the reconstructed C54 TiSi₂(001) slab with 3.8 N per nm² adsorbed (lateral cell area of 1.57 nm²) was studied in r²SCAN+rVV10 (remark: a rebuilt layer, which a real surface needn't reach; from a provisional projection), where its mean N-Si ICOHP (added N bonded to 2 Si and 2 Ti) equals -7.55 eV, its mean N-Si bond order ICOBI (added N bonded to 2 Si and 2 Ti) equals 0.77, its mean N-Ti ICOHP (added N bonded to 2 Si and 2 Ti) equals -2.74 eV and its mean N-Ti bond order ICOBI (added N bonded to 2 Si and 2 Ti) equals 0.45.